According to DFT (r2SCAN), a (001)-oriented orthorhombic Pd₂MgAs surface (space group Cmcm) (3.6 Å film) (remark: doubtful) has a work function φ of 4.32 eV.

According to HISS, a (001)-oriented orthorhombic VOF surface (space group Pnma) (10.3 Å film) (remark: doubtful: it includes the strain energy of another functional's geometry) has a surface formation energy of 2.37 J m-2.

According to MS1, trigonal ordered Ga₀.₂₅Al₀.₇₅As₀.₅Sb₀.₅ (space group P3m1) (remark: doubtful: the gap is so narrow that the bands may be crossed or inverted) has a computed minimum direct band gap of 0.080 eV.

According to PBEsol+U, Ge substituting for Al in CaAlSiO4F (space group C2/c) (1 in 6) has a total magnetic moment per cell of 1 Bohr magnetons and a maximum site-projected spin moment of 0.345 Bohr magnetons.

At the HSE06+D3 level, monoclinic Zr₂N₂AtI (space group C2/c) shows an average volume per atom of 25.1 Å^3/atom.

At the r2SCAN+SOC level, a neutral Al vacancy in Ga3AlP2Sb2 (space group Amm2) (32-atom cell, from the pure elements) shows a formation energy E_f of 2.81 eV.

At the DFT (r2SCAN) level, the neutral Se vacancy (next to 6 Sc) in monoclinic ScSbSeTe₂ (space group C2/m) (30-atom cell) shows a density of electronic states g(E) within roughly 0.4 eV on either side of the Fermi level of 0.242 states/eV per atom.

At the DFT (r2SCAN) level, the neutral Hf vacancy in orthorhombic HfBiCuS₄ (space group Imma) (28-atom cell) (remark: doubtful: the moment doesn't fit the electron count, so bands are partly filled on this k-mesh) shows a computed widest DOS gap near the Fermi level E_F of 0.730 eV and a computed energy separation between the highest filled and lowest empty states of 0.000 eV.